Calculated properties

We ran r²SCAN on an N dangling bond (backed by two Si and one Ga) with O in place of the N near the interface of Si3N4 on the polar faces of Al0.25Ga0.75N (1.4 Å into the amorphous Si3N4 from interface 1, the metal face, (0001), of Al0.25Ga0.75N against Si3N4) (remark: one site in one model; the defect moves or rebonds away from this site; not checked against measurements) and found that its ΔE_pass vs. O2 and N2 molecules, Fermi level at the Al0.25Ga0.75N midgap (exothermic < 0) is -2.96 eV.